Ag4TeO4S (P213) / DFT (PBEsol) / theoretical largest energy gap near the Fermi level: 1.007 eV / theoretical highest occupied to lowest unoccupied eigenvalue gap: 1.007 eV
Zn4CdO5 (I-4m2, #119) / HSE06 hybrid DFT / theoretical largest energy gap near the Fermi level: 1.891 eV / theoretical highest occupied to lowest unoccupied eigenvalue gap: 1.891 eV
ThK4O4 (C2/m, #12), neutral Th-on-K antisite defect (Th_K) (4-fold site), 27-atom cell, from the pure elements / r²SCAN+rVV10 / defect formation enthalpy ΔH_f: -2.83 eV
Sn3AuSb2 (I4/mmm, #139), Ge dopant on a Sn site (Ge_Sn) (next to 4 Au and 2 Sb), 1 in 15 / DFT (PBEsol) / energy of substitution: 0.74 eV